DFT results

Compound & Symmetry & Case & Functional & Result \\
\hline
Au$_{2}$RuSc$_{3}$ & P4/mmm, No. 123 & 197Au Mössbauer spectrum & DFT-r2SCAN & quadrupole splitting ΔE$_{Q}$ of Au -0.84 mm/s; principal component of the electric field gradient at the gold site -7.95 ×10²¹ V/m²; η of the EFG at Au 0.00 \\
IrCoGe$_{4}$ & P4/mmm, No. 123 & 193Ir Mössbauer spectrum & DFT-r2SCAN & quadrupole splitting ΔE$_{Q}$ of Ir -0.82 mm/s; principal component of the electric field gradient at the iridium site -5.29 ×10²¹ V/m²; η of the EFG at Ir 0.00 \\